Calculated properties

r2SCAN+D3(BJ) gives Ir_Nb in fergusonite NbLaO4 (1 in every 4 substituted) an energy of substitution of 9.12 eV.
DFT-r2SCAN gives Zr_Hf (13-fold site) in PdHf4 (I4/mmm, #139) (1 in every 20 substituted) an energy of substitution of 0.04 eV.
DFT-HSE06 gives Br_Se in SnAuScS2Se (Cmcm, #63) (1 in every 6 substituted) (remark: doubtful) an energy of substitution of 0.54 eV.
DFT-PBEsol predicts that Pt substituting for Pd (next to 2 Co, 5 Ni and 5 Pd) in Co2Pd3Ni3 (Cm) (1 in 9) has an energy of substitution of -0.21 eV.
optB88-vdW gives Ge_As in Ga3CuAs2Se2 (P-4m2, #115) (1 in every 8 substituted) (remark: doubtful: it includes the strain energy of another functional's geometry) an energy of substitution of 0.71 eV.
AM05 gives S substituting for P (site 6 of 6) in In4Ga3P6As (Imm2) (1 in 12) (remark: doubtful: it includes the strain energy of another functional's geometry) an energy of substitution of 0.38 eV.
vdW-DF-cx predicts that Pd_Pt (4-fold site) in Pt3FeY2Ge4 (P-4m2, #115) (1 in every 12 substituted) (remark: doubtful: it includes the strain energy of another functional's geometry) has an energy of substitution of 0.31 eV.
DFT-r2SCAN predicts that Sc_Y in Zn2Au4YMg (R-3m, #166) (1 in every 4 substituted) has an energy of substitution of 0.51 eV.
DFT-HSE06 gives Ni_Cu (9-fold site) in Cu3KSe2 (C2/m, #12) (1 in every 18 substituted) (remark: doubtful: it includes the strain energy of another functional's geometry) an energy of substitution of -0.04 eV.
r2SCAN+rVV10 gives Li_Al in D0c AlPt3 (1 in every 8 substituted) (remark: doubtful: the cell's symmetry or starting geometry may have kept it from a lower structure) an energy of substitution of 1.62 eV.
AM05 gives As_Si in PbPt5Si (P4/mmm, #123) (1 in every 4 substituted) (remark: doubtful: it includes the strain energy of another functional's geometry) an energy of substitution of 1.81 eV.
DFT-HSE06 predicts that Li_Ni in Al4NiPtRu2 (P4/mmm, #123) (1 in every 4 substituted) (remark: doubtful: it includes the strain energy of another functional's geometry) has an energy of substitution of 1.04 eV.